DFT results

compound; theory; remark; n-SBH [eV]; p-SBH [eV]
CoSn2 on GaP(110); r2SCAN with HSE06 band edges; this method failed its lab check; 1.27; 0.97
YS/N-terminated diamond(111); r2SCAN with HSE06 band edges; this method failed its lab check; 1.27; 4.03